DFT results

| Crystal | Symmetry | Case | Functional | Remark | Result |
|---|---|---|---|---|---|
| Heusler Ni2ZrIn | Fm-3m | (110) surface | r2SCAN meta-GGA | on (110), N next to Zr, H to Ni and Zr | ΔE‡_diss(NH₃*, r²SCAN) 0.85 eV; r²SCAN transition state energy for dissociative chemisorption of NH₃ -0.397 eV |
| Ni₃V₃Ta₆C₂ | Imm2 | (101) surface plane | r2SCAN meta-GGA | on the Ta side of (101), N next to Ta and V, H to V | ΔE‡_diss(NH₃*, r²SCAN) 0.43 eV; r²SCAN transition state energy for dissociative chemisorption of NH₃ -0.866 eV |
| TiZrN₂ | P4/mmm | (110) surface plane | r2SCAN meta-GGA | on (110), N next to Zr, H to N and Zr | ΔE‡_diss(NH₃*, r²SCAN) 0.81 eV; r²SCAN transition state energy for dissociative chemisorption of NH₃ -0.039 eV |
| Mo₂As₃P | Cm | (201̄) surface plane | r2SCAN meta-GGA | on the second side of (20−1), N next to P, H to As | ΔE‡_diss(NH₃*, r²SCAN) 1.11 eV; r2SCAN E_act for surface dissociation of NH₃ (gas-phase initial state) 0.35 eV; NH₃ dissociated-state energy with the fragments next to each other (r2SCAN meta-GGA) -0.06 eV; r²SCAN transition state energy for dissociative chemisorption of NH₃ 0.35 eV |
| Bi₂Ti₂SrO | P4/mmm | (001) surface plane | r2SCAN meta-GGA | on (001), N next to Sr, H to Bi and Sr | ΔE‡_diss(NH₃*, r²SCAN) 1.30 eV; r2SCAN E_act for surface dissociation of NH₃ (gas-phase initial state) 0.57 eV; r²SCAN transition state energy for dissociative chemisorption of NH₃ 0.57 eV |
| Tm₅S₇ | C2/m | (001) surface plane | r2SCAN meta-GGA | on the first side of (001), N next to Tm, H to S | ΔE‡_diss(NH₃*, r²SCAN) 1.66 eV; r2SCAN E_act for surface dissociation of NH₃ (gas-phase initial state) 0.33 eV; NH₃ dissociated-state energy with the fragments next to each other (r2SCAN meta-GGA) -0.19 eV; r²SCAN transition state energy for dissociative chemisorption of NH₃ 0.332 eV |
| Mo6Fe3NiN2 | P21 | (110) surface | r2SCAN meta-GGA | on the FeNi side of (110), N next to Fe and Mo, H to Mo | ΔE‡_diss(NH₃*, r²SCAN) 0.70 eV; r²SCAN transition state energy for dissociative chemisorption of NH₃ -0.597 eV |
| FeSr₃N₃ | P6₃/m | (101̄1) surface plane | r2SCAN meta-GGA | on (10−11), N next to Sr, H to N and Sr | ΔE‡_diss(NH₃*, r²SCAN) 0.03 eV; r²SCAN transition state energy for dissociative chemisorption of NH₃ -0.71 eV |